Simulation summary

DFT-PBEsol gives Hf3Al2YC5N [P1, No. 1] (same cell size and shape as YSc2Hf3C5N) a density of states within about 0.4 eV of the Fermi level of 0.416 states/eV per atom.